DFT results

When an O atom (bonded to 2 In and 1 Zn; 2.94 Å from the defect) at an O vacancy holding one H (charge +1; as H on metal; the missing O was bonded to 2 In and 2 Ga; nearest metals Ga at 1.8 Å, In at 2.1 Å, Ga at 2.3 Å, In at 2.5 Å and In at 3.6 Å) in a-InGaZnO$_4$ (cooling rate 270 K/ps) is calculated with r²SCAN (remark: such values missed their lab check; a learned potential made the glass), the oxygen-17 quadrupolar coupling C_Q is 6.18 MHz and the asymmetry η$_Q$ of the quadrupole coupling tensor is 0.25.